Computed values

SevenNet-l3i5 (machine-learned potential) run on IrO2 [P42/mnm], neutral Ir vacancy, 24-atom cell, O-rich finished: defect formation energy = 0.74 eV